Computed values

Q: What does DFT-HSE06 give for cobalt substituting for hafnium (CoHf) in HfO4Zr (Pc) (polar orthorhombic phase, Hf and Zr in alternate (001) planes, charge 0, spin 5/2, about C1 symmetry, nucleus: Co with 6 O at 1.96 to 2.09 Å, part of the defect and with the most spin) (remark: not checked against measurements; a lower, rearranged state exists)?
A: The quadrupole coupling eQVzz/h of ⁵⁹Co is 199 MHz and the field-gradient asymmetry η is 0.27.

Q: What does DFT-HSE06 give for cobalt substituting for silicon (CoSi) in 3C-CSi (F-43m) (3C polytype, charge -2, spin 3/2, about Td symmetry, nucleus: Co with 4 C at 2.02 Å, part of the defect and with the most spin) (remark: not checked against measurements)?
A: The quadrupole coupling eQVzz/h of ⁵⁹Co is 0.00 MHz.

Q: What does r2SCAN on HSE06 geometries give for cobalt substituting for titanium (CoTi) in tetragonal O3SrTi (I4/mcm) (charge -1, spin 2, about C1 symmetry, nucleus: Co with 6 O at 1.85 to 2.03 Å, part of the defect and with the most spin) (remark: not checked against measurements; the ground state is unsure; some of the distortion may be the host's own)?
A: The quadrupole coupling eQVzz/h of ⁵⁹Co is 145 MHz.